Relaxed structures from a DFT study of ScCp2Cl adsorbed on Al/Sc-terminated Al3Sc(111) precovered with 2.5 (Cp) per nm²

They can include metastable forms and reference structures, such as a clean host or a free molecule. Learned potentials proposed many of the starting structures, and made any amorphous part.

A slab (Al84C35ClH35Sc29), relaxed in rev-vdW-DF2 with the first 56 atoms held:
184
Lattice="15.3199 0 0 -7.66 13.2674 0 0 0 30" pbc="T T F"
Sc 0 0 6
Al 7.66 0 6
Al 2.736 0.948 6
Al 10.396 0.948 6
Sc 5.471 1.895 6
Al 13.131 1.895 6
Al 0.547 2.843 6
Al 8.207 2.843 6
Al 3.283 3.791 6
Sc 10.943 3.791 6
Al -1.641 4.738 6
Al 6.019 4.738 6
Sc 1.094 5.686 6
Al 8.754 5.686 6
Al -3.83 6.634 6
Al 3.83 6.634 6
Al -1.094 7.581 6
Sc 6.566 7.581 6
Al 1.641 8.529 6
Al 9.301 8.529 6
Sc -3.283 9.477 6
Al 4.377 9.477 6
Al -0.547 10.424 6
Al 7.113 10.424 6
Al -5.471 11.372 6
Sc 2.189 11.372 6
Al -2.736 12.32 6
Al 4.924 12.32 6
Al 6.019 0.316 8.364
Al 13.678 0.316 8.364
Al 1.094 1.264 8.364
Sc 8.754 1.264 8.364
Al 3.83 2.211 8.364
Al 11.49 2.211 8.364
Sc -1.094 3.159 8.364
Al 6.566 3.159 8.364
Al 1.641 4.107 8.364
Al 9.301 4.107 8.364
Sc 4.377 5.054 8.364
Al 12.037 5.054 8.364
Al -0.547 6.002 8.364
Al 7.113 6.002 8.364
Al 2.189 6.95 8.364
Sc 9.848 6.95 8.364
Al -2.736 7.897 8.364
Al 4.924 7.897 8.364
Sc 0 8.845 8.364
Al 7.66 8.845 8.364
Al -4.924 9.793 8.364
Al 2.736 9.793 8.364
Al -2.189 10.74 8.364
Sc 5.471 10.74 8.364
Al 0.547 11.688 8.364
Al 8.207 11.688 8.364
Sc -4.377 12.636 8.364
Al 3.283 12.636 8.364
Sc 12.044 0.642 10.708
Sc 2.195 2.529 10.722
Sc 7.666 4.42 10.683
Sc -2.185 6.322 10.711
Sc 3.282 8.207 10.688
Sc 8.741 10.112 10.735
Sc -1.099 12.007 10.714
Al 6.524 11.985 10.75
Al 4.38 0.639 10.828
Al -0.557 1.63 10.756
Al 7.091 1.589 10.789
Al 9.857 2.536 10.817
Al 4.937 3.474 10.825
Al 12.573 3.48 10.809
Al 0.017 4.429 10.818
Al 2.731 5.381 10.811
Al 10.404 5.363 10.819
Al 5.496 6.329 10.821
Al 0.552 7.259 10.808
Al 8.202 7.272 10.815
Al -4.389 8.198 10.769
Al -1.621 9.162 10.758
Al 6.01 9.155 10.832
Al 1.101 10.133 10.804
Al -3.85 11.071 10.777
Al 3.808 11.068 10.825
Al -5.986 12.938 10.754
Al 1.652 12.941 10.797
Sc 15.303 0.006 13.04
Al 7.687 0.08 13.04
Al 1.597 8.584 13.033
Al 2.658 0.87 13.123
Al 10.332 0.94 13.058
Al 13.207 1.892 13.14
Al 8.185 2.801 13.065
Al 3.323 3.874 13.063
Al -1.613 4.672 13.052
Al 6.01 4.78 13.129
Al 8.772 5.726 13.068
Al 3.908 6.617 13.082
Al 11.461 6.661 13.13
Al -1.085 7.65 13.084
Al 9.397 8.495 13.1
Al 4.352 9.544 13.097
Al -0.582 10.368 13.106
Al 7.049 10.545 13.1
Al -2.814 12.262 13.105
Al 0.517 2.804 13.187
Sc -3.281 9.47 13.215
Al 4.936 12.324 13.212
Al -5.49 11.388 13.271
Sc 5.402 1.869 13.617
Sc 10.936 3.776 13.625
Sc 1.094 5.722 13.607
Sc 6.61 7.677 13.66
Sc 2.122 11.394 13.741
H 8.022 9.927 15.595
C 4.085 1.338 15.745
C 7.444 9.006 15.675
C 5.243 0.509 15.762
H 3.053 0.991 15.78
C 11.121 2.53 15.826
C 12.142 3.514 15.836
C 0.239 6.748 15.774
C 1.651 6.92 15.765
H -0.511 7.538 15.804
H 9.041 7.453 15.818
C 7.98 7.694 15.804
H 2.186 7.864 15.785
C 6.033 8.919 15.818
H 5.36 9.772 15.836
H -0.304 11.988 15.829
H -2.419 12.688 15.787
C 6.38 1.352 15.889
H 11.296 1.458 15.873
C 4.513 2.687 15.854
C 5.93 2.697 15.937
H 8.889 2.729 15.935
C 9.867 3.198 15.862
H 13.204 3.293 15.886
C 10.116 4.593 15.885
C 1.215 4.667 15.905
C 11.524 4.795 15.865
C -0.026 5.358 15.859
H 3.316 5.451 15.933
C 2.249 5.638 15.853
H -3.293 5.759 15.928
Cl -2.96 9.261 15.908
H 0.623 9.49 15.906
C 1.24 10.383 15.907
C 0.747 11.712 15.859
H 9.465 0.408 16.014
H 7.407 1.02 16.001
H 3.862 3.548 15.952
H 1.342 3.594 16.036
H -1.008 4.911 15.961
H 9.363 5.369 15.978
C 6.897 6.799 16.008
C 5.694 7.558 16.018
C 2.652 10.443 16.028
C 1.856 12.593 15.961
H 6.557 3.573 16.081
C 3.035 11.811 16.062
H 6.974 5.73 16.186
H 4.696 7.169 16.205
H 3.318 9.595 16.153
H 4.046 12.189 16.197
H -4.862 11.647 16.438
C -4.822 11.433 17.506
H 8.911 9.871 17.75
H -2.072 6.785 17.756
H -0.313 8.78 18.181
C -5.631 10.491 18.192
H -3.178 12.769 18.231
Sc -3.339 9.626 18.291
C -3.928 12.009 18.447
C -2.105 7.5 18.574
C -1.18 8.549 18.797
C -3.089 7.556 19.596
C -5.244 10.491 19.559
H -3.936 6.88 19.705
C -4.193 11.431 19.716
C -1.588 9.253 19.963
H -5.684 9.883 20.345
H -1.079 10.108 20.404
C -2.759 8.629 20.464
H -3.679 11.668 20.644
H -3.314 8.928 21.349

A slab (Al84C35ClH35Sc29), relaxed in rev-vdW-DF2 with the first 56 atoms held:
184
Lattice="15.3199 0 0 -7.66 13.2674 0 0 0 30" pbc="T T F"
Sc 0 0 6
Al 7.66 0 6
Al 2.736 0.948 6
Al 10.396 0.948 6
Sc 5.471 1.895 6
Al 13.131 1.895 6
Al 0.547 2.843 6
Al 8.207 2.843 6
Al 3.283 3.791 6
Sc 10.943 3.791 6
Al -1.641 4.738 6
Al 6.019 4.738 6
Sc 1.094 5.686 6
Al 8.754 5.686 6
Al -3.83 6.634 6
Al 3.83 6.634 6
Al -1.094 7.581 6
Sc 6.566 7.581 6
Al 1.641 8.529 6
Al 9.301 8.529 6
Sc -3.283 9.477 6
Al 4.377 9.477 6
Al -0.547 10.424 6
Al 7.113 10.424 6
Al -5.471 11.372 6
Sc 2.189 11.372 6
Al -2.736 12.32 6
Al 4.924 12.32 6
Al 6.019 0.316 8.364
Al 13.678 0.316 8.364
Al 1.094 1.264 8.364
Sc 8.754 1.264 8.364
Al 3.83 2.211 8.364
Al 11.49 2.211 8.364
Sc -1.094 3.159 8.364
Al 6.566 3.159 8.364
Al 1.641 4.107 8.364
Al 9.301 4.107 8.364
Sc 4.377 5.054 8.364
Al 12.037 5.054 8.364
Al -0.547 6.002 8.364
Al 7.113 6.002 8.364
Al 2.189 6.95 8.364
Sc 9.848 6.95 8.364
Al -2.736 7.897 8.364
Al 4.924 7.897 8.364
Sc 0 8.845 8.364
Al 7.66 8.845 8.364
Al -4.924 9.793 8.364
Al 2.736 9.793 8.364
Al -2.189 10.74 8.364
Sc 5.471 10.74 8.364
Al 0.547 11.688 8.364
Al 8.207 11.688 8.364
Sc -4.377 12.636 8.364
Al 3.283 12.636 8.364
Sc 12.048 0.642 10.7
Sc 2.196 2.511 10.676
Sc 7.634 4.425 10.733
Sc -2.202 6.327 10.694
Sc 3.29 8.228 10.689
Al -1.597 9.149 10.748
Sc 8.758 10.115 10.709
Sc -1.08 11.997 10.725
Al 4.41 0.643 10.814
Al -0.537 1.587 10.822
Al 7.112 1.593 10.819
Al 9.846 2.515 10.804
Al 4.9 3.468 10.838
Al 12.602 3.481 10.773
Al 0.022 4.449 10.793
Al 2.707 5.379 10.825
Al 10.377 5.387 10.797
Al 5.454 6.349 10.819
Al 0.555 7.244 10.804
Al 8.198 7.264 10.841
Al -4.414 8.184 10.756
Al 6.032 9.142 10.792
Al 1.104 10.103 10.842
Al -3.836 11.109 10.761
Al 3.807 11.072 10.787
Al 6.574 12.021 10.802
Al -6.026 12.954 10.818
Al 1.658 12.956 10.825
Al 2.799 0.912 13.043
Al -1.623 4.695 13.036
Al 5.897 4.812 13.044
Sc -3.286 9.484 13.037
Al 4.4 9.537 13.022
Al 7.05 10.442 13.034
Al 7.708 0.078 13.061
Al 13.152 1.958 13.111
Al 8.315 2.838 13.141
Al 0.531 2.922 13.069
Al 3.18 3.874 13.14
Al -1.112 7.65 13.137
Al 1.579 8.432 13.105
Al -0.607 10.356 13.129
Al -5.388 11.366 13.147
Al 4.916 12.269 13.057
Al 10.4 0.995 13.183
Al 8.81 5.698 13.17
Al 3.696 6.59 13.166
Al -3.853 6.688 13.158
Al 9.359 8.525 13.16
Al -2.758 12.297 13.203
Sc 10.994 3.827 13.311
Sc 0.008 0 13.576
Sc 5.493 1.962 13.623
Sc 6.544 7.604 13.641
Sc 2.14 11.342 13.615
Sc 0.939 5.692 14.048
H -1.732 5.924 15.566
C 6.234 3.156 15.741
H 6.827 4.066 15.739
C 14.516 0.868 15.812
C 0.605 1.073 15.782
C 6.768 1.844 15.818
H 1.12 2.03 15.831
C 4.818 3.057 15.817
H 4.119 3.89 15.848
C 5.319 7.917 15.829
H 2.155 8.93 15.817
C 6.374 8.867 15.835
C 2.088 10.015 15.787
H -0.127 10.374 15.804
C 0.885 10.774 15.768
C 1.236 12.146 15.849
C 7.877 12.076 15.81
C 6.619 12.737 15.831
H -5.363 12.862 15.847
C -6.429 13.066 15.788
C 5.686 0.93 15.924
H 7.83 1.621 15.87
H 13.744 1.634 15.882
C 4.48 1.685 15.927
H -0.513 3.548 15.882
C 5.899 6.623 15.889
C 7.31 6.772 15.918
H 10.397 6.813 15.876
H -2.567 8.085 15.925
H 4.256 8.139 15.866
C 7.605 8.163 15.884
H 6.253 9.944 15.879
C 3.175 10.922 15.887
H 8.059 11.009 15.898
C 2.652 12.242 15.917
H 5.644 12.269 15.931
H 0.536 12.967 15.947
Cl 11.497 3.971 15.983
C -0.045 4.513 16.034
H 5.345 5.695 15.98
C -0.727 5.765 15.975
H 8.041 5.972 16.03
H 8.596 8.604 15.981
H 4.218 10.641 15.998
H 3.222 13.16 16.048
H 3.479 1.29 16.066
H -1.9 13.12 16.061
C 0.228 6.796 16.247
H 0.022 7.863 16.271
C 1.302 4.766 16.372
C 1.473 6.175 16.496
H 2.067 4.015 16.556
H 2.398 6.678 16.773
C 10.935 7.111 16.774
C -3.134 7.767 16.802
Sc -2.78 5.481 17.751
H -1.308 2.667 17.928
C 10.535 6.869 18.116
C -2.751 7.932 18.162
H 9.614 6.381 18.43
H -1.836 8.403 18.519
C -1.692 3.413 18.619
H 11.52 2.743 18.934
H 0.058 4.78 18.906
C -3.787 7.403 18.969
C -0.972 4.518 19.144
C 12.32 3.444 19.161
C 12.226 4.568 20.016
C -1.835 5.23 20.01
H -3.805 7.393 20.055
H 11.348 4.865 20.584
H -1.579 6.127 20.568

A slab (Al84C35ClH35Sc29), relaxed in rev-vdW-DF2 with the first 56 atoms held:
184
Lattice="15.3199 0 0 -7.66 13.2674 0 0 0 30" pbc="T T F"
Sc 0 0 6
Al 7.66 0 6
Al 2.736 0.948 6
Al 10.396 0.948 6
Sc 5.471 1.895 6
Al 13.131 1.895 6
Al 0.547 2.843 6
Al 8.207 2.843 6
Al 3.283 3.791 6
Sc 10.943 3.791 6
Al -1.641 4.738 6
Al 6.019 4.738 6
Sc 1.094 5.686 6
Al 8.754 5.686 6
Al -3.83 6.634 6
Al 3.83 6.634 6
Al -1.094 7.581 6
Sc 6.566 7.581 6
Al 1.641 8.529 6
Al 9.301 8.529 6
Sc -3.283 9.477 6
Al 4.377 9.477 6
Al -0.547 10.424 6
Al 7.113 10.424 6
Al -5.471 11.372 6
Sc 2.189 11.372 6
Al -2.736 12.32 6
Al 4.924 12.32 6
Al 6.019 0.316 8.364
Al 13.678 0.316 8.364
Al 1.094 1.264 8.364
Sc 8.754 1.264 8.364
Al 3.83 2.211 8.364
Al 11.49 2.211 8.364
Sc -1.094 3.159 8.364
Al 6.566 3.159 8.364
Al 1.641 4.107 8.364
Al 9.301 4.107 8.364
Sc 4.377 5.054 8.364
Al 12.037 5.054 8.364
Al -0.547 6.002 8.364
Al 7.113 6.002 8.364
Al 2.189 6.95 8.364
Sc 9.848 6.95 8.364
Al -2.736 7.897 8.364
Al 4.924 7.897 8.364
Sc 0 8.845 8.364
Al 7.66 8.845 8.364
Al -4.924 9.793 8.364
Al 2.736 9.793 8.364
Al -2.189 10.74 8.364
Sc 5.471 10.74 8.364
Al 0.547 11.688 8.364
Al 8.207 11.688 8.364
Sc -4.377 12.636 8.364
Al 3.283 12.636 8.364
Sc 12.024 0.632 10.708
Sc 2.186 2.533 10.717
Sc 7.659 4.426 10.708
Sc -2.186 6.312 10.688
Sc 3.29 8.225 10.717
Al 1.075 10.072 10.747
Sc 8.757 10.102 10.694
Sc -1.094 11.994 10.723
Al 1.616 12.98 10.747
Al 4.368 0.626 10.76
Al -0.552 1.562 10.796
Al 7.119 1.568 10.772
Al 9.848 2.538 10.828
Al 4.918 3.506 10.777
Al 12.566 3.471 10.811
Al -0.001 4.438 10.812
Al 2.731 5.375 10.813
Al 10.405 5.363 10.822
Al 5.481 6.324 10.822
Al 0.563 7.248 10.813
Al 8.203 7.272 10.811
Al -4.357 8.213 10.823
Al -1.647 9.157 10.809
Al 6.029 9.153 10.819
Al -3.821 11.048 10.808
Al 3.887 11.058 10.758
Al 6.577 12.033 10.813
Al -6.031 12.96 10.813
Al 0.458 2.858 13.037
Sc 2.193 11.37 13.036
Al 2.793 0.923 13.106
Al 10.317 0.863 13.104
Al 13.172 1.924 13.078
Al 8.136 2.769 13.091
Al 3.353 3.807 13.121
Al -1.682 4.689 13.085
Al 8.793 5.747 13.063
Al 3.851 6.582 13.056
Al 11.46 6.633 13.132
Al -1.055 7.604 13.057
Al 9.366 8.496 13.079
Al 4.36 9.569 13.135
Al -0.439 10.389 13.111
Al 7.068 10.493 13.055
Al -5.444 11.408 13.05
Al -2.781 12.397 13.079
Sc 5.467 1.892 13.235
Al 5.979 4.719 13.157
Al 1.625 8.576 13.171
Al 4.902 12.303 13.209
Al 0.009 13.246 13.248
Sc 1.098 5.665 13.632
Sc 6.572 7.629 13.604
Sc -3.224 9.528 13.613
Sc 0.035 0.026 13.717
Sc 10.877 3.727 13.656
H 9.423 1.562 15.632
C 10.013 2.473 15.706
C -1.917 10.154 15.716
H -0.89 10.515 15.742
C -3.084 10.969 15.707
H -3.094 12.059 15.714
C 11.423 2.543 15.846
C 9.495 3.794 15.787
H 8.437 4.051 15.768
C 0.496 4.536 15.821
C 1.908 4.683 15.836
C 5.33 7.954 15.784
H 4.267 8.18 15.827
C 7.606 8.262 15.84
C 6.358 8.933 15.783
H 6.186 10.005 15.817
C 0.886 1.079 15.87
H 12.086 1.682 15.885
H 1.507 1.97 15.88
H -0.054 3.603 15.856
H 2.642 3.879 15.884
H 5.429 5.716 15.929
C -0.082 5.83 15.855
H -1.148 6.038 15.912
C 2.198 6.072 15.89
C 5.942 6.672 15.856
C 0.971 6.784 15.906
C 7.348 6.865 15.885
H 8.586 8.726 15.92
C -2.329 8.803 15.876
C -4.213 10.116 15.861
H -5.236 12.737 15.878
C -6.285 13.015 15.872
C -0.53 1.024 15.973
Cl 5.287 1.843 15.964
C 11.78 3.908 16.02
C 10.591 4.679 15.987
H 8.101 6.091 15.99
H 3.186 6.505 15.992
H 0.86 7.861 16.008
H -1.666 7.954 15.997
C -3.743 8.781 15.969
H -5.243 10.439 15.969
C 7.924 12.139 15.962
C 6.743 12.928 16.028
H 14.126 1.877 16.061
H 10.525 5.755 16.13
H -4.358 7.903 16.143
H 7.973 11.059 16.053
H 12.782 4.288 16.2
H 5.729 12.555 16.157
H 0.063 12.993 16.35
C -0.069 13.139 17.423
H 4.328 4.231 17.676
H -1.991 12.072 17.836
H 6.925 4.932 17.889
H 9.381 1.098 17.991
Sc 6.337 1.843 18.182
C -1.154 12.662 18.202
C 8.457 0.601 18.283
C 5.013 3.924 18.462
C 6.38 4.28 18.568
C 4.698 3.067 19.549
C -0.961 13.097 19.539
C 7.911 0.566 19.59
H 3.725 2.618 19.745
C 6.909 3.656 19.73
H 7.932 3.743 20.089
C 5.866 2.913 20.34
H -1.619 12.886 20.38
H 8.342 1.03 20.473
H 5.948 2.324 21.249

A slab (Al84C35ClH35Sc29), relaxed in rev-vdW-DF2 with the first 56 atoms held:
184
Lattice="15.3199 0 0 -7.66 13.2674 0 0 0 30" pbc="T T F"
Sc 0 0 6
Al 7.66 0 6
Al 2.736 0.948 6
Al 10.396 0.948 6
Sc 5.471 1.895 6
Al 13.131 1.895 6
Al 0.547 2.843 6
Al 8.207 2.843 6
Al 3.283 3.791 6
Sc 10.943 3.791 6
Al -1.641 4.738 6
Al 6.019 4.738 6
Sc 1.094 5.686 6
Al 8.754 5.686 6
Al -3.83 6.634 6
Al 3.83 6.634 6
Al -1.094 7.581 6
Sc 6.566 7.581 6
Al 1.641 8.529 6
Al 9.301 8.529 6
Sc -3.283 9.477 6
Al 4.377 9.477 6
Al -0.547 10.424 6
Al 7.113 10.424 6
Al -5.471 11.372 6
Sc 2.189 11.372 6
Al -2.736 12.32 6
Al 4.924 12.32 6
Al 6.019 0.316 8.364
Al 13.678 0.316 8.364
Al 1.094 1.264 8.364
Sc 8.754 1.264 8.364
Al 3.83 2.211 8.364
Al 11.49 2.211 8.364
Sc -1.094 3.159 8.364
Al 6.566 3.159 8.364
Al 1.641 4.107 8.364
Al 9.301 4.107 8.364
Sc 4.377 5.054 8.364
Al 12.037 5.054 8.364
Al -0.547 6.002 8.364
Al 7.113 6.002 8.364
Al 2.189 6.95 8.364
Sc 9.848 6.95 8.364
Al -2.736 7.897 8.364
Al 4.924 7.897 8.364
Sc 0 8.845 8.364
Al 7.66 8.845 8.364
Al -4.924 9.793 8.364
Al 2.736 9.793 8.364
Al -2.189 10.74 8.364
Sc 5.471 10.74 8.364
Al 0.547 11.688 8.364
Al 8.207 11.688 8.364
Sc -4.377 12.636 8.364
Al 3.283 12.636 8.364
Sc 12.035 0.639 10.695
Sc 2.185 2.535 10.72
Sc 7.663 4.42 10.699
Sc -2.186 6.323 10.713
Sc 3.285 8.209 10.717
Sc 8.755 10.109 10.707
Sc -1.095 11.998 10.706
Al 4.395 0.641 10.798
Al -0.53 1.562 10.8
Al 7.098 1.581 10.791
Al 9.866 2.542 10.8
Al 4.927 3.461 10.821
Al 12.579 3.486 10.82
Al -0.034 4.394 10.758
Al 2.785 5.361 10.761
Al 10.405 5.371 10.836
Al 5.484 6.334 10.819
Al 0.531 7.304 10.758
Al 8.201 7.27 10.832
Al -4.399 8.179 10.803
Al 6.022 9.149 10.806
Al -1.627 9.151 10.777
Al 1.102 10.112 10.833
Al -3.831 11.069 10.761
Al 3.814 11.069 10.806
Al 6.567 12.023 10.813
Al 1.644 12.928 10.781
Al -6.022 12.955 10.812
Al 7.701 0.049 13.04
Al 2.804 0.903 13.036
Al 10.33 0.913 13.032
Al 8.234 2.787 13.031
Sc 1.085 5.686 13.045
Al 4.394 9.558 13.049
Al 7.047 10.455 13.047
Al 13.208 1.915 13.053
Al -1.584 4.729 13.15
Al 5.965 4.769 13.067
Al 8.78 5.728 13.107
Al -0.578 10.353 13.103
Al -5.395 11.377 13.081
Al -2.774 12.311 13.109
Al 4.937 12.296 13.112
Al 0.513 2.918 13.153
Al 3.263 3.854 13.171
Al 3.775 6.575 13.156
Al 11.461 6.674 13.184
Al -1.079 7.579 13.236
Al 1.585 8.464 13.156
Al 9.342 8.507 13.163
Sc -3.277 9.484 13.23
Sc 0.055 0.002 13.636
Sc 10.957 3.744 13.629
Sc 5.481 1.912 13.655
Sc 6.528 7.608 13.656
Sc 2.143 11.342 13.684
C 1.057 0.919 15.781
H 9.765 1.619 15.81
H 1.752 1.755 15.797
H 12.424 1.781 15.792
C 10.333 2.542 15.789
C 11.746 2.628 15.777
C 5.221 7.914 15.817
H 4.151 8.108 15.836
C 6.257 8.884 15.829
H 6.111 9.959 15.844
C 0.832 10.968 15.838
H -5.283 12.358 15.756
C -6.277 12.802 15.761
C 5.838 0.753 15.878
C -0.351 1.034 15.916
C 4.516 1.268 15.916
H 7.808 1.825 15.91
C 6.727 1.86 15.857
C 4.585 2.684 15.905
C 5.958 3.048 15.867
C 9.809 3.858 15.881
C 12.105 4 15.876
H 6.365 4.052 15.927
C 10.906 4.76 15.941
C 5.821 6.633 15.9
C 7.5 8.203 15.908
H 1.862 8.977 15.935
Cl -3.309 9.999 15.888
C 1.93 10.062 15.879
H -0.225 10.707 15.859
H 7.772 10.99 15.942
C 7.834 12.07 15.867
C 1.353 12.285 15.9
H -1.555 12.968 15.944
H 3.62 0.67 16.023
H -0.882 1.974 16.033
H 3.744 3.37 15.998
H 8.758 4.112 15.973
H -2.2 4.378 15.961
H 5.269 5.702 15.979
H -2.103 6.519 15.992
C 7.229 6.807 15.953
H 8.485 8.662 15.978
C 3.122 10.828 15.965
C 2.768 12.201 15.971
C 6.759 12.995 15.966
H 0.759 13.188 15.973
H 10.833 5.84 16.051
H 7.974 6.026 16.073
H 4.125 10.434 16.083
H 5.713 12.74 16.122
H 3.452 13.037 16.094
H -0.492 8.6 16.242
C -1.768 6.928 16.945
C -0.911 8.044 17.075
H -5.846 10.254 17.647
Sc -3.115 8.702 17.954
C -2.127 6.487 18.248
H 9.258 7.668 18.405
C -5.292 9.772 18.448
H -2.771 5.641 18.483
C -0.739 8.309 18.46
C 9.926 8.411 18.841
H -0.13 9.105 18.887
C -1.479 7.337 19.183
H -4.007 11.435 19.204
C -4.321 10.395 19.269
C -4.496 8.199 19.92
C -3.826 9.423 20.181
H -1.546 7.262 20.266
H 10.977 7.261 20.447
H -3.076 9.59 20.95

A slab (Al84C35ClH35Sc29), relaxed in rev-vdW-DF2 with the first 56 atoms held:
184
Lattice="15.3199 0 0 -7.66 13.2674 0 0 0 30" pbc="T T F"
Sc 0 0 6
Al 7.66 0 6
Al 2.736 0.948 6
Al 10.396 0.948 6
Sc 5.471 1.895 6
Al 13.131 1.895 6
Al 0.547 2.843 6
Al 8.207 2.843 6
Al 3.283 3.791 6
Sc 10.943 3.791 6
Al -1.641 4.738 6
Al 6.019 4.738 6
Sc 1.094 5.686 6
Al 8.754 5.686 6
Al -3.83 6.634 6
Al 3.83 6.634 6
Al -1.094 7.581 6
Sc 6.566 7.581 6
Al 1.641 8.529 6
Al 9.301 8.529 6
Sc -3.283 9.477 6
Al 4.377 9.477 6
Al -0.547 10.424 6
Al 7.113 10.424 6
Al -5.471 11.372 6
Sc 2.189 11.372 6
Al -2.736 12.32 6
Al 4.924 12.32 6
Al 6.019 0.316 8.364
Al 13.678 0.316 8.364
Al 1.094 1.264 8.364
Sc 8.754 1.264 8.364
Al 3.83 2.211 8.364
Al 11.49 2.211 8.364
Sc -1.094 3.159 8.364
Al 6.566 3.159 8.364
Al 1.641 4.107 8.364
Al 9.301 4.107 8.364
Sc 4.377 5.054 8.364
Al 12.037 5.054 8.364
Al -0.547 6.002 8.364
Al 7.113 6.002 8.364
Al 2.189 6.95 8.364
Sc 9.848 6.95 8.364
Al -2.736 7.897 8.364
Al 4.924 7.897 8.364
Sc 0 8.845 8.364
Al 7.66 8.845 8.364
Al -4.924 9.793 8.364
Al 2.736 9.793 8.364
Al -2.189 10.74 8.364
Sc 5.471 10.74 8.364
Al 0.547 11.688 8.364
Al 8.207 11.688 8.364
Sc -4.377 12.636 8.364
Al 3.283 12.636 8.364
Sc 12.051 0.625 10.702
Sc 2.186 2.54 10.707
Al -0.029 4.402 10.747
Sc 7.662 4.423 10.719
Sc -2.183 6.319 10.716
Al 8.252 7.256 10.749
Sc 3.274 8.215 10.737
Al 6.007 9.198 10.746
Sc 8.757 10.104 10.719
Sc -1.093 12.02 10.708
Al 4.388 0.665 10.794
Al -0.546 1.582 10.818
Al 7.122 1.592 10.828
Al 9.881 2.533 10.832
Al 4.93 3.473 10.826
Al 12.559 3.494 10.787
Al 2.777 5.374 10.758
Al 10.402 5.361 10.826
Al 5.445 6.303 10.75
Al 0.522 7.308 10.751
Al -4.364 8.234 10.799
Al -1.663 9.164 10.816
Al 1.093 10.119 10.824
Al -3.827 11.049 10.805
Al 3.807 11.05 10.793
Al 6.581 12.009 10.808
Al 1.665 12.947 10.83
Al -6.038 12.969 10.778
Al 13.107 2.006 13.038
Sc 1.091 5.702 13.042
Al 11.434 6.707 13.043
Sc 6.558 7.59 13.039
Al -5.477 11.477 13.031
Al 4.92 12.243 13.028
Al -2.794 12.374 13.042
Al 7.734 0.03 13.096
Al 2.752 0.917 13.052
Al 8.295 2.808 13.08
Al 0.54 2.938 13.117
Al 3.257 3.888 13.15
Al -1.566 4.726 13.146
Al 5.978 4.842 13.131
Al 1.555 8.457 13.11
Al 9.244 8.465 13.142
Al 4.476 9.467 13.113
Al -0.573 10.372 13.078
Al 10.392 0.967 13.171
Al 8.724 5.755 13.154
Al -1.077 7.587 13.21
Al 7.08 10.388 13.166
Al 3.825 6.637 13.293
Sc 15.279 0.04 13.55
Sc 5.485 1.941 13.574
Sc -3.349 9.542 13.646
Sc 2.187 11.298 13.611
Sc 10.963 3.871 13.758
C 14.509 1.235 15.628
H 13.973 2.177 15.606
C 6.161 3.066 15.74
H 2.966 8.819 15.657
C 2.618 9.851 15.668
C -4.727 9.969 15.746
H -5.791 10.195 15.734
H 5.195 13.009 15.706
C 6.263 13.21 15.681
C 5.644 0.83 15.835
C 0.597 1.089 15.758
C 4.425 1.562 15.85
C 6.714 1.758 15.777
H 1.309 1.907 15.845
C 4.742 2.943 15.792
H 6.717 4.001 15.793
C 11.513 5.248 15.819
H -3.342 6.227 15.763
H 0.407 9.604 15.789
C 1.262 10.274 15.757
C -3.66 10.907 15.775
C 3.442 11.004 15.798
H -3.765 11.987 15.772
H 7.765 1.5 15.87
H 4.038 3.769 15.877
C 10.121 4.959 15.873
H 9.314 5.691 15.877
C -4.169 8.672 15.889
C -2.447 10.19 15.921
H 4.527 10.983 15.864
C 1.25 11.682 15.926
C 7.309 12.262 15.852
C -6.784 12.971 15.902
H 3.43 1.143 15.975
C 12.222 4.035 15.986
H 10.571 7.76 15.985
C -2.76 8.805 15.991
H 7.183 11.192 16.002
C 2.597 12.133 15.95
H -1.908 13.024 15.963
C 11.272 2.986 16.147
C 9.973 3.564 16.069
H -2.015 3.961 16.057
H -1.462 10.63 16.051
H 0.38 12.305 16.115
H -5.81 12.535 16.098
H 9.041 3.032 16.222
H -2.044 8.004 16.166
H 2.899 13.156 16.155
H 11.494 1.929 16.277
H 13.677 2.102 17.957
H 4.44 13.176 18.15
H 8.511 4.456 18.327
Cl 9.098 1.114 18.43
H 10.97 5.582 18.466
C 13.141 1.772 18.843
C 12.331 0.612 18.946
C 9.186 4.425 19.178
Sc 10.811 2.558 19.302
C 10.48 5.01 19.252
C 13.16 2.411 20.108
C 11.848 0.535 20.276
H -1.613 3.317 20.355
C 8.937 3.759 20.401
C 11.023 4.71 20.524
H 8.046 3.184 20.639
H 3.517 13.039 20.663
H 11.996 5.023 20.893
C 12.36 1.645 20.996
C 10.075 3.922 21.231
H 12.182 1.863 22.046
H 10.191 3.534 22.24
